{"formula": "Cs2KRbTeSe5", "sg": "Cm", "xc": "GGA-PBEsol", "remark": "doubtful", "hole effective mass (harmonic mean over directions) [m_0]": 1.228}
{"formula": "TaHfScO6", "sg": "P42nm, #102", "xc": "LDA", "hole effective mass (harmonic mean over directions) [m_0]": 1.971}
{"formula": "CdPb2O2I2", "sg": "C2/m, #12", "case": "2D form, layer number N = 1", "xc": "r²SCAN", "remark": "doubtful", "hole effective mass (harmonic mean over directions) [m_0]": 0.824}
{"formula": "Ga4BaO7", "sg": "P63/m, #176", "xc": "r2SCAN-L", "hole effective mass (harmonic mean over directions) [m_0]": 1.823}